Computed values

With rev-vdW-DF2, we obtain for the surface reaction CH3CH(CH2)OH_ads → CH3C(CH2)OH_ads + H_ads on single-crystal Mo(110) (remark: not checked against measurements) a reaction energy with each species adsorbed separately of -0.54 eV.
Calculations on the reaction [C2H6N]* + HfCl4 → Cl* + [C2H6N]HfCl3 at a full inhibitor layer of tris(dimethylamino)(methyl)silane (bound by SiMe(NMe2)3 → SiC5H15N2* + C2H6N*; 1.3 per nm²) on clean tungsten (110) surface (lateral cell area: 1.48 nm²) with r²SCAN+rVV10 (remark: not checked against measurements) yield a ΔE, separated reactants → adsorbed products of -1.04 eV and an overall energy change of reaction from isolated reactants to isolated products of -0.36 eV.
Calculations on the reaction SiCl2(g) → SiCl2* (addition to dangling bonds; the Si atom bridges the two sites) at two neighbouring rebonded atoms at a step's foot (bare Si and bare Si) on clean Si(001)-2×1 with rebonded SB steps (4.73 nm² cell) with rev-vdW-DF2//r²SCAN+rVV10 (remark: not checked against measurements; a structure isn't fully relaxed; its electronic state is in doubt; the steps were kept buckled, though a level form with spins is lower in some methods) yield an overall reaction energy, from the separated reactants to the product of -2.72 eV.
With r²SCAN+rVV10//rev-vdW-DF2, we obtain for the reaction CHNH* → CH* + NH* on Al/Ir-terminated IrAl(110) (remark: not checked against measurements) a reaction energy with each species adsorbed separately of 0.26 eV.
Calculations on the Langmuir–Hinshelwood step Al(CH3)2* + RhF6* → Al(CH3)2F* + RhF5* on Rh(111) with RPBE//rev-vdW-DF2 (remark: this method puts whole depositions too far uphill) yield a reaction energy with each species adsorbed separately of -1.92 eV.
Calculations on the reaction [C4H9S]* + MoCp2H2 → H* + [C4H9S]MoH(C5H5)2 (MoCp2H2 = bis(cyclopentadienyl)dihydridomolybdenum) at a full inhibitor layer of butanethiol (bound by BuSH → C4H9S* + ½ H2; 5.6 per nm²), less one molecule per cell, on bare TiN(100) surface (lateral cell area: 1.78 nm²) with optB88-vdW//r²SCAN+rVV10 (remark: not checked against measurements; other bonds change too; the reference layer relaxed to a lower form) yield a ΔE, separated reactants → adsorbed products of 0.94 eV and an overall energy change of reaction from isolated reactants to isolated products of 2.23 eV.
Calculations on the reaction Ru(C6H6)* → Ru(cyclo[CCHCHCHCHCH])* + H* on Ru(10-15) with r²SCAN+rVV10//rev-vdW-DF2 (remark: this method puts whole depositions too far uphill) yield a reaction energy with each species adsorbed separately of -0.07 eV.
With rev-vdW-DF2, we obtain for splitting of chemisorbed MoO2I2 into adsorbed MoOI2 and an oxygen adatom on Si-terminated Mo3Si(110) (remark: this method puts whole depositions too far uphill) a reaction energy with each species adsorbed separately of 0.04 eV.
With HSE06-D3(BJ)//r²SCAN+rVV10, we obtain for the reaction [C2F3O2]* + Hf(NMe2)4 → NMe2* + [C2F3O2]Hf(NMe2)3 (Hf(NMe2)4 = tetrakis(dimethylamido)hafnium) at a full inhibitor layer of CF3COOH (bound by CF3COOH + OH* → C2O2F3* + H2O; 3.4 per nm²) on amorphous SiO2 with 4.1 OH/nm² (lateral cell area: 1.45 nm²) (remark: not checked against measurements; one patch of a glass that a learned potential made; the separated products may be too high; the slab has a lower form) an overall energy change of reaction from isolated reactants to isolated products of -1.11 eV.
With optB88-vdW//r²SCAN+rVV10, we obtain for the reaction [C2H3O2]* + Ru(cymene)(chd) → [C2H3O2]Ru(cymene)* + chd (Ru(cymene)(chd) = (1,3-cyclohexadiene)(p-cymene)ruthenium) at a full inhibitor layer of acetic acid (bound by AcOH + NH2* → C2H3O2* + NH3; 4.3 per nm²) on amorphous Si3N4 with 4.3 NH2 and 4.3 NH per nm² (1.16 nm² cell) (remark: not checked against measurements; its edge-sharing tetrahedra may be unusually reactive; one patch of a glass that a learned potential made; the slab has a lower form) an overall energy change of reaction from isolated reactants to isolated products of 1.93 eV.
With r²SCAN+rVV10//rev-vdW-DF2, we obtain for the reaction CH3C(O)CC(CH)O* + O* → CH2C(O)CC(CH)O* + OH* on the Ir(211) surface (remark: not checked against measurements) a reaction energy with each species adsorbed separately of -0.17 eV.
With optB88-vdW//rev-vdW-DF2, we obtain for the step NH3* + Cl* → NH2* + HCl* on the Ni-terminated δ-Ni2Si(100) surface (axis setting b < a < c) (remark: not checked against measurements) a reaction energy with each species adsorbed separately of 1.24 eV.
Calculations on the decomposition of chemisorbed or physisorbed SiCl3 to surface-bound SiCl2 and Cl on Ni/Si-terminated NiSi(111) with r²SCAN+rVV10//rev-vdW-DF2 (remark: not checked against measurements) yield a reaction energy with each species adsorbed separately of -0.70 eV.
Calculations on the reaction MoF6 → MoF5* + F* at a full inhibitor layer of butylphosphonic acid (bound by BuPO3H2 + OH* → PC4H10O3* + H2O; 5.4 per nm²), less one molecule per cell, on amorphous Al2O3 with 7.2 OH/nm² (lateral cell area: 1.11 nm²) with rev-vdW-DF2//r²SCAN+rVV10 (remark: not checked against measurements; one patch of a glass that a learned potential made; the reference layer relaxed to a lower form; the slab has a lower form) yield a ΔE, separated reactants → adsorbed products of -0.88 eV.
Calculations on the reaction Si-H + H2O → Si-OH + H2 of one molecule with one Si-H bond in hydrogenated amorphous silicon nitride (SiN:H) with 20% H (modelled as Si44N62H26) (lowest found in a search over such bonds) with r²SCAN on r²SCAN+rVV10 geometries (remark: the same calculation in r2SCAN+rVV10 missed its lab check on reaction energies; the glass is a bond-switching model) yield an energy of reaction (referenced to the free gas and pristine glass, with the byproduct desorbed to the gas phase, negative when favorable) of -1.35 eV.
With RPBE//rev-vdW-DF2, we obtain for *SiCH3 → *CH3 + *Si over Ni(111) (remark: not checked against measurements) a reaction energy with each species adsorbed separately of 1.01 eV.
With rev-vdW-DF2, we obtain for the reaction CH3C* → CH2C* + H* on Si-terminated C49-TiSi2(021) (axes a < c < b) (remark: not checked against measurements) a reaction energy with each species adsorbed separately of 0.35 eV.
With optB88-vdW//rev-vdW-DF2, we obtain for the decomposition of chemisorbed or physisorbed SiHF3 to surface-bound SiHF2 and F on Co/Si-terminated CoSi(100) (remark: not checked against measurements) a reaction energy with each species adsorbed separately of 0.37 eV.
With rev-vdW-DF2, we obtain for the reaction MoOCl4* → MoCl4* + O* on Mo/N-terminated β-Mo2N(001) (remark: this method puts whole depositions too far uphill) a reaction energy with each species adsorbed separately of -0.15 eV.
With rev-vdW-DF2, we obtain for the reaction Al(N(CH3)2)Br* → Al(N(CH3)2)* + Br* on Al-terminated Al3Ta(110) (remark: this method puts whole depositions too far uphill) a reaction energy with each species adsorbed separately of 0.70 eV.
Calculations on the reaction SiF* + H* → HF* + Si* on Si-terminated hexagonal MoSi2(10-11) with r²SCAN+rVV10//rev-vdW-DF2 (remark: not checked against measurements) yield a reaction energy with each species adsorbed separately of 1.70 eV.
With optB88-vdW//rev-vdW-DF2, we obtain for CH3CH* → CH3* + CH* on the Si-terminated TiSi(210) surface (b < c < a) (remark: not checked against measurements) a reaction energy with each species adsorbed separately of 0.55 eV.
Calculations on the reaction Al(dmap)* → Al* + dmap* on Cu(111) (dmap: 1-dimethylamino-2-propoxide) with optB88-vdW//rev-vdW-DF2 (remark: this method puts whole depositions too far uphill) yield a reaction energy with each species adsorbed separately of 1.74 eV.
With r²SCAN on r²SCAN+rVV10 geometries, we obtain for the reaction Si-N + NH3 → Si-NH2 + H-N of one molecule with one Si-N bond in silicon-rich amorphous SiN:H containing 13 at.% hydrogen (modeled as Si52N56H16) (one representative scissile bond of 1.71 Å making angles of 115° and 118° at N, first shells: 1 H and 3 N around the attacked Si, 3 Si around the leaving N) (remark: the same calculation in r2SCAN+rVV10 missed its lab check on reaction energies; the glass is a bond-switching model; other bonds change too; the attacked bond doesn't fully break; includes a lasting rearrangement of the glass) a reaction energy relative to the gas-phase molecule and the pristine glass (negative = exothermic) of 1.85 eV.
Calculations on Al(N(CH3)2)(Cp)* decomposition to Al(Cp)* and N(CH3)2* on Al3Sc(111) (Al/Sc-terminated) with r²SCAN+rVV10//rev-vdW-DF2 (remark: this method puts whole depositions too far uphill) yield a reaction energy with each species adsorbed separately of 0.21 eV.